Simulation summary

With r²SCAN+rVV10, we obtain for single potassium adatom on suspended monolayer MoSe$_2$ (1H polytype) without defects (at the transition state for passing through) a deformation energy, E$_{def}$, of the 2D sheet of 6.49 eV.
With HSE06-D3(BJ)//r²SCAN+rVV10 with a ωB97M-V cluster correction, we obtain for the etch step (*Si)SiI3 + HF(g) + H2O(g) → *SiH + H2O(g) + SiI3F(g) (HF breaking the last Si-Si back bond, with H2O as the proton's relay) on hydrogen-terminated silicon (111) with one Si-H bond per top-layer atom (1.15 nm² cell) (remark: r2SCAN+rVV10 missed its lab check on barriers; the saddle covers only part of the step) an E$_a$ (from the adsorbed state) of 2.24 eV, a transition-state energy minus the sum of the isolated reactant energies of 1.52 eV and an E(TS) − E(adsorbed products) of 2.82 eV.
With r²SCAN, we obtain for the nearest metal to an H on metal at interstitial H (charge -1) in a-InGaZnO (In:Ga:Zn = 1:3:6) (remark: such values missed their lab check; a learned potential made the glass; some sites include a lasting rearrangement of the glass; most sites probably have a lower form) a mean absolute ⁶⁷Zn NQCC (C_Q) across 9 sites where that atom is Zn of 17.2 MHz, a ⁶⁷Zn C_Q magnitude (min of 9 Zn sites) of 10.8 MHz, a highest absolute value of C_Q(⁶⁷Zn) across 9 Zn-occupied sites of 27.9 MHz, a ⁶⁷Zn C_Q magnitude std. dev. (1σ, 9 Zn sites) of 5.3 MHz, a mean absolute ⁷¹Ga NQCC (C_Q) across 7 sites where that atom is Ga of 19.9 MHz and a ⁷¹Ga nuclear quadrupole coupling constant C_Q (smallest absolute value, 7 sites with Ga in that position) of 13.5 MHz.
With transition-state theory on ωB97M-V//r²SCAN+rVV10, we obtain for the reaction N-AlEt2* + NH3 → N-AlEt(NH2)* + C2H6 (co-reactant's ligand exchange; following N-H* + AlEt3 → N-AlEt2* + C2H6; the grafted Al is bonded to one N and one NH2 of the surface) on AlN(10-10) with NH$_2$ on every surface Al and H on every surface N, one per atom (0.93 nm² cell) (remark: r2SCAN+rVV10 missed its lab check on barriers; a higher saddle may lie on the way) a log10 of the rate coefficient in s⁻¹ for crossing the barrier out of the adsorbed state at 300 °C of -1.0 and a log10 of the rate coefficient in s⁻¹ for crossing the barrier out of the adsorbed state at 400 °C of 0.9.
Calculations on 3L-WS$_2$ with the stacking sequence AbA CaC AcA (sites lettered from the bottom, anions in capitals) with HSE06 on r²SCAN+rVV10 geometries (remark: not checked against measurements) yield a layer-resolved CBM weight (layer 2, numbered bottom to top) of 100 % and a layer-resolved CBM weight (layer 3, numbered bottom to top) of 0.00 %.
With r²SCAN+rVV10, we obtain for polar Pca2₁ Hf$_{0.5}$Zr$_{0.5}$O$_2$ containing Sm on 12.5% of cation sites together with compensating O-site vacancies on 3.12% of O sites (stress-free, one quasi-random Hf14Zr14Sm4O62 cell) (remark: the polar phase is strongly distorted) a mean static dielectric constant at fixed strain of 27.5, a static dielectric constant along the long a axis at fixed strain of 22.2, a b-axis static k value at fixed strain of 28.1 and a clamped static relative permittivity along the polar axis c of 32.2.
With ωB97X-D3(BJ), we obtain for gaseous Ta(OMe)4⁻ (singlet, anion of: tetramethoxotantalum) a Hirshfeld atomic charge of Ta of 0.28 e and a stockholder (Hirshfeld) charge per MeO ligand of -0.32 e.
Calculations on an isolated system of one neutral cadmium atom and one neutral iodine atom (lowest electronic state found, head-on collision, by centre-of-mass energy) with scalar-relativistic r²SCAN (remark: not checked against measurements) yield a classical turning point at 1 eV of 2.117 Å, a classical turning point at 3 eV of 1.998 Å, a classical turning point at 10 eV of 1.781 Å, a classical turning point at 30 eV of 1.530 Å, a classical turning point at 100 eV of 1.242 Å and a classical turning point at 300 eV of 0.995 Å.
Calculations on a Br atom (in Br3Hf; bonded to Hf) of the adsorbed product of the step O-H* + HfBr4 → O-HfBr3* + HBr on monoclinic HfO$_2$(-111) hydroxylated to 2.3 bridged and 2.3 terminal OH groups/nm² (coverage 0.76 per nm²) with HSE06 ΔSCF on r²SCAN+rVV10 geometries (remark: its lab check passed, but had no case like this; the product may have lower forms) yield a BE(Br 3d5/2) relative to E$_{vac}$ of the surface prior to adsorption (single-line experimental calibration) of 74.01 eV.
Calculations on an isolated system of one neutral xenon atom and one neutral bismuth atom (lowest electronic state found, relative to the separate atoms) with scalar-relativistic MP2 (remark: not checked against measurements) yield an interaction energy at a separation of 0.8 Å of 994.4 eV, an interaction energy at a separation of 0.9 Å of 631.5 eV, an interaction energy at a separation of 1 Å of 406.0 eV and an interaction energy at a separation of 1.1 Å of 266.0 eV.
Calculations on a surface Cu atom (bonded to 2 H and 9 Cu; 0.1 Å above the adsorbate-free surface's top heavy atom; one of 2 alike) beside reacted H2 (split into 2 × H (on Cu)) on bare Cu(111) slab (coverage 1.14 per nm²) with r²SCAN+rVV10 (remark: other products may be lower) yield a length of the shortest copper–hydrogen bond of 1.80 Å, a longest Cu-H bond distance of 1.83 Å, a minimum bond distance r$_{min}$(Cu–Cu) of 2.45 Å and a largest bond length d(Cu–Cu) of 2.60 Å.
With HSE06-D3//r²SCAN+rVV10, we obtain for SiMe3Cl adsorbed on bare Si0.5Ge0.5(100), with buckled dimers (p(2×2)) (coverage 0.82 per nm², intact) (remark: the same calculation in r2SCAN+rVV10 missed its lab check; one random arrangement of the alloy; at best metastable, as a reacted form is lower in r2SCAN+rVV10) an adsorption energy (negative if bound) of -0.81 eV.
With LAK + Boltzmann transport with a constant mean free path, we obtain for W$_2$NiP$_3$ [C2/m, #12] (r2SCAN structure, axes b < c < a) (remark: the same calculation in r2SCAN missed its lab check) a 1/(e·abs(mean R$_H$)) at 295 K of 3.43 ×10²² cm⁻³ and a Hall mobility at 295 K normalized to a 1 nm mean free path of 0.811 cm² V⁻¹ s⁻¹.
Calculations on the reaction Hacac → C5H7O2* + H* (by C-H scission; Hacac = acetylacetone (enol)) on disordered RuO2 layer on Ru(0001), with 3.8 OH per nm² (a model of ruthenium's native oxide) (1.57 nm² cell, gas at 10 Pa) with transition-state theory on r²SCAN+rVV10 (remark: this method missed its lab check on sticking probabilities; a structure isn't fully relaxed; its electronic state is in doubt; one patch of a glass that a learned potential made; the path was followed in a higher electronic state; the product can fall back, so it assumes a further step that takes 1 s; with estimated vibrations) yield a log10 of the net turnover frequency in s⁻¹ at 150 °C, neglecting competing reactions of -1.3, a log10 of the net turnover frequency in s⁻¹ at 250 °C, neglecting competing reactions of -3.0, a log10 of the net turnover frequency in s⁻¹ at 350 °C, neglecting competing reactions of -4.9 and a log10 of the net turnover frequency in s⁻¹ at 450 °C, neglecting competing reactions of -6.3.
With optB88-vdW//rev-vdW-DF2, we obtain for the reaction SiH* → H* + Si* on Mo(111) (remark: not checked against measurements) a surface reaction energy ΔE, each adsorbate in its own cell of -0.44 eV.
Calculations on the etch reaction CaF2(s) + Hhfac(g) → CaF(hfac)(g) + HF(g) of periodic bulk crystal of CaF$_2$ [Fm-3m] with HSE06-D3(BJ)//r²SCAN+rVV10 (remark: only r2SCAN+rVV10 has a lab check's verdict) yield an overall reaction energy, normalized per atom removed of 3.68 eV.
Calculations on an O atom (in C2H5O; bonded to C, and to Ir of the surface) of reacted Si(OEt)4 (split into C6H15O3Si (on Ir and O) and C2H5O (on Ir)) on (111) surface of iridium with 25% of its fcc hollows occupied by oxygen in a 2×2 superstructure (coverage 0.98 per nm²) with RPBE ΔSCF on r²SCAN+rVV10 geometries (remark: not checked against measurements; other products may be lower) yield a core-level O 1s binding-energy shift (relative to O bonded to C and Si in gaseous Si(OEt)4, after adding the adsorbate-free surface's work function) of -2.32 eV.
Calculations on a free-standing (100) film of 8 cation layers cut from α-PbO2-type (Pbcn) SnO2 (indexed on a 4.7 × 5.7 × 5.2 Å cell, bare) with r²SCAN+rVV10 (remark: this method missed its lab check) yield an interlayer relaxation between cation layers 1 and 2 relative to the bulk (numbered from the surface, averaged over both faces) of -1.1 %, an interlayer relaxation between cation layers 2 and 3 relative to the bulk (numbered from the surface, averaged over both faces) of -0.5 %, an interlayer relaxation between cation layers 3 and 4 relative to the bulk (numbered from the surface, averaged over both faces) of -0.2 % and an interlayer relaxation between cation layers 4 and 5 relative to the bulk (numbered from the surface, averaged over both faces) of -0.3 %.
With ωB97M-V//ωB97X-D3(BJ), we obtain for the gas-phase dissociation MgCl(OEt) → Mg(OEt) + Cl (remark: not checked against measurements) a dissociation energy at 0 K of 4.88 eV.
With ωB97M-V/SMD//B3LYP-D4, we obtain for aqueous-phase SiH$_2$(SiH$_3$)-OH (before any attack on the bond shown by the dash) a bond order (Wiberg) of the Si–O linkage to the departing fragment of 0.75, an IAO-derived charge of the silicon center of 0.87 e, an IAO charge on the leaving O of -0.92 e, an E(HOMO) of -10.130 eV and a lowest virtual orbital energy ε$_L$ (possibly a diffuse state) of 0.879 eV.
With HSE06 + one-dimensional multiphonon theory, we obtain for a complex of H in an interstitial position and a Ga-on-Si substitution (H$_{i}$–Ga$_{Si}$) in quartz (silica) [P3$_2$21, #154] (net spin 1 μB at charge -1 and 0 μB at charge -2, in a metastable form at charge -1) (remark: one charge is never the lowest (negative U); the pair isn't bound at some charges; one vibration describes it poorly; the repulsion is overstated; depends on where the coupling is taken; such values missed their lab check badly, and real capture can be far faster) a direct multiphonon electron capture cross-section at 300 K, charge state -1 of 3.4e-18 cm², a direct multiphonon electron capture cross-section at 150 K, charge state -1 of 1.4e-19 cm², a direct multiphonon electron capture cross-section at 450 K, charge state -1 of 1.5e-17 cm², an electron trapping coefficient at 300 K via direct multiphonon emission, trap charge state -1 prior to capture of 5.7e-11 cm³/s and a thermal activation energy of σ$_n$ near 300 K, electron capture at q = -1 of 0.10 eV.
Calculations on HfCl4 adsorbed on a full inhibitor layer of 3-hexyne (bound by hexyne → C6H9* + ½ H2; 3.2 per nm²), less one molecule per cell, on bare Ru(0001) (1.57 nm² cell) with r²SCAN+rVV10 (remark: it binds more strongly between the inhibitors) yield a d$_{min}$(Hf_molecule–H_inhibitor) of 3.23 Å, a precursor Hf height above the top non-hydrogen atom of the undisturbed layer of 2.5 Å and a net QTAIM (Bader) charge of the adsorbed species of 0.00 e.
Calculations on a complex of N in an interstitial position and H in an interstitial position (N$_{i}$–H$_{i}$) in 4H-silicon carbide [P6$_3$mc, #186] (in its lowest form at each charge) with HSE (remark: not checked against measurements) yield a charge-state +1 relaxation volume, Fermi level pinned to the valence band edge of 11.8 Å3, an Ω$_{rel}$ for q = +1 with E$_F$ at the conduction-band minimum of 12.2 Å3, a biaxial strain coefficient of the formation energy ((001) plane, tensile strain positive) in charge state +1, Fermi energy at the valence-band maximum of -359 meV/%, a rate of change of the formation energy with uniaxial-stress tensile strain along [100], q = +1, Fermi energy at the valence band edge, lowest value over orientations of -181 meV/% and a strain coefficient of the formation energy (tension positive) for uniaxial loading along [100] with free lateral relaxation, most positive over orientations, charge +1, Fermi level at E$_V$ of -63 meV/%.
With B3LYP-D4/C-PCM, we obtain for the second intermediate in the aqueous cleavage of the Ge-O bond of GeCl3-OGeH3 (a cluster model of GeO2) by HF with H3O⁺ (3 further explicit waters, etchant at 1 mol/L, its parts already together, associative path; at this point: adduct) a Ge–O distance to the leaving group of 1.845 Å, a new-bond length d(Ge–F) of 1.877 Å and an angle subtended at the central atom by the added group and the leaving group of 85 deg.